{"compound": "corundum (aluminium oxide)", "system": "Cr atom occupying an Al lattice site (CrAl), charge -2, spin 5/2, about C3 symmetry, nucleus: Al with 6 O at 1.78 to 2.00 Å, 3.85 Å from the atom with the most spin, mean of 3 alike", "method": "DD-PBE0 on HSE06 geometries", "²⁷Al quadrupolar coupling constant [MHz]": -6.14, "spin density integrated over the atom's Voronoi cell [electrons]": 0.002}
{"compound": "alpha-quartz SiO2", "space_group": "P3221", "system": "P on Si's site next to S on O's site, in its lowest form at each charge", "method": "hybrid DFT (HSE06)", "remark": "not checked against measurements", "shift of the defect formation energy on -1.5% hydrostatic volume change, q = +1, Fermi level pinned at the valence band maximum [meV]": 24, "shift of the defect formation energy on +1.5% hydrostatic volume change, q = +1, Fermi level pinned at the valence band maximum [meV]": -18, "change in defect formation energy at -2% biaxial strain in the (001) plane for charge state +1, with the Fermi level at the VBM [meV]": 63, "change in defect formation energy at +2% biaxial strain in the (001) plane for charge state +1, with the Fermi level at the VBM [meV]": -30, "formation enthalpy change of the defect in charge state +1 with uniaxial loading along [100] to -1% strain, preferred orientation, Fermi energy at the valence-band edge [meV]": -14, "formation enthalpy change of the defect in charge state +1 with uniaxial loading along [100] to +1% strain, preferred orientation, Fermi energy at the valence-band edge [meV]": -21}
{"compound": "GaN(10-10) with one OH on each top Ga and one H on each top N, with adsorbed CO", "system": "coverage 1.01 per nm², reacted: CHO2 (with OH from the surface, on Ga)", "method": "RPBE-D3//r2SCAN+rVV10", "remark": "not checked against measurements; other products may be lower", "energy of reactive adsorption from the gas phase, negative for exothermic adsorption [eV]": -0.19}
{"compound": "a single Co adatom at a close-packed step of Ir(100)", "method": "transition-state theory on PBEsol with r2SCAN+rVV10's prefactor", "remark": "the same calculation in r2SCAN+rVV10 missed its lab check on barriers; the prefactor is assumed, and may be tenfold off", "per-path rate constant for interlayer exchange down the step at 25 °C [s⁻¹]": 8.5e-15, "per-path rate constant for interlayer exchange down the step at 100 °C [s⁻¹]": 2e-09, "per-path rate constant for interlayer exchange down the step at 250 °C [s⁻¹]": 0.0028, "per-path rate constant for interlayer exchange down the step at 400 °C [s⁻¹]": 7.1}
{"compound": "Mo substituting for Ti at the (131) twin boundary in C54 TiSi2", "system": "solute loading 2.74 atoms nm⁻², a the shortest axis, c the longest", "method": "PBEsol + Landauer transport", "remark": "the same calculation in r2SCAN missed its lab check on pure metals' clean boundaries; the solute hardly binds there; the solute's site lies off the boundary plane; may not be converged", "solute-induced increase in specific grain boundary resistance [fΩ m²]": 0.7, "area-normalized resistance [fΩ m²]": 2.62, "1 − T̄ (T̄ = mean electron transmission probability) [%]": 62.0, "Landauer conductance per unit cross-sectional area [×10¹⁵ S/m²]": 0.2368}
{"compound": "monoclinic zirconium oxide", "system": "pair made of a N atom occupying an O lattice site and a F atom occupying an O lattice site (NO–FO), charge -1, spin 1/2, on the O site with 4 Zr at a mean 2.21 Å and the O site with 3 Zr at a mean 2.09 Å, about C1 symmetry, nucleus: Zr with 7 O at 2.06 to 2.30 Å, 5.7 Å from the atom with the most spin", "method": "PBEsol on HSE06 geometries", "remark": "hardly checked against measurements for such a metal; much of the isotropic part may be the PAW potential's error; the isotropic part is numerically unsure by about 3 MHz; the orbital term is left out, and may be large; the isotropic part lacks core polarization", "isotropic component of the ⁹¹Zr hyperfine tensor [MHz]": -6.53}
{"compound": "a-SiO2 with OH:Si = 1:6 (Si36O75H6 cell)", "system": "reaction Si-O + H2S → Si-SH + H-O of one molecule with one Si-O bond, lowest identified by screening such bonds", "method": "rev-vdW-DF2 on r2SCAN+rVV10 geometries", "remark": "the same calculation in r2SCAN+rVV10 missed its lab check on reaction energies; the glass is a bond-switching model", "ΔE_rxn (vs. free molecule + empty glass, negative = favourable) [eV]": 0.04}
{"compound": "clean NiSi(010) surface (indexed in Pnma with b as the shortest axis)", "system": "surface Ni atom (bonded to H and 4 Si, and to Si of the adsorbate; 0.2 Å above the adsorbate-free surface's top heavy atom) beside intact adsorbed SiH3(NMe2), surface coverage 0.89 nm⁻²", "method": "r2SCAN ΔSCF on r2SCAN+rVV10 geometries", "remark": "its lab check passed, but had no case like this; the thin slab distorts; the surface is metastable, as it has a lower form", "Ni 2p3/2 binding energy shift relative to the substrate peak [eV]": 0.02, "Ni 2p3/2 XPS shift due to initial-state effects, measured from the substrate's own peak [eV]": -0.09, "Ni 2p3/2 XPS shift due to final-state effects, measured from the substrate's own peak [eV]": 0.11}